- InGaZnO4 in a low-density amorphous state at 4.75 g/cm³, In atom (bonded to 5 O; 3.56 Å from the defect) at interstitial H (charge -1; as H on metal; nearest metals Ga at 1.6 Å, Zn at 2.4 Å, Ga at 3.3 Å, Zn at 3.4 Å and Zn at 3.5 Å): HSE06 on r2SCAN geometries (remark: such values missed their lab check, which had only other elements; a learned potential made the glass; usually not the lowest form at this charge) quadrupole coupling C_Q of ¹¹⁵In 356 MHz